DFT results

Task: estimate the r2SCAN+rVV10 result for a free-standing (111) film of 5 cation layers cut from polar orthorhombic (Pca21) HfO2 (polar axis c, with 2 H2O taken up on each face and 1 × (H⁺ taken off on the positive face and H⁺ added on the negative face) per 45 Å² cell) (remark: not checked against measurements).
Answer: average nearest-neighbour bond length in cation plane 1 starting from the polarisation's positive face 2.151 Å, average nearest-neighbour bond length in cation plane 2 starting from the polarisation's positive face 2.133 Å, average nearest-neighbour bond length in cation plane 3 starting from the polarisation's positive face 2.131 Å, average nearest-neighbour bond length in cation plane 4 starting from the polarisation's positive face 2.131 Å and average nearest-neighbour bond length in cation plane 5 starting from the polarisation's positive face 2.127 Å

Task: estimate the r2SCAN+rVV10 result for an isolated slab with 6 metal-atom layers built from bulk P42/nmc ZrO2 in the (101) orientation (indexed on a 3.6 × 3.6 × 5.2 Å cell, bare) (remark: not checked against measurements).
Answer: mean bond length in cation plane 1 from each surface, averaged over both sides 2.161 Å, mean bond length in cation plane 2 from each surface, averaged over both sides 2.162 Å and mean bond length in cation plane 3 from each surface, averaged over both sides 2.161 Å

Q: What does r2SCAN+rVV10 give for a substrate-free Hf0.5Zr0.5O2 film 6 cation layers thick, cut parallel to the (010) plane of the monoclinic P21/c crystal (Hf and Zr in alternate planes, bare) (remark: not checked against measurements)?
A: The mean bond length in cation plane 1 from each surface, averaged over both sides is 2.084 Å, the mean bond length in cation plane 2 from each surface, averaged over both sides is 2.136 Å and the mean bond length in cation plane 3 from each surface, averaged over both sides is 2.127 Å.